1. InGaAl2O6 (space group R3), at 6 GPa: WC V/N 9.7 Å3/atom